crystal, symmetry, case, theory, remark, hole mass (harmonic mean over directions) [m_e]
YScAlInN4, Cm, 1 + 1 superlattice, DFT (r2SCAN), -, 0.682
HfGeSi2O8, Imm2, 1 + 1 superlattice, DFT-PBE, -, 1.540
B4AsPSb2, R3m, 1 + 1 superlattice, DFT (LDA), -, 0.241
InGa₂AlAs₄, "Pm, no. 6", -, DFT-PBE, doubtful: the gap is so narrow that the bands may be inverted, 0.074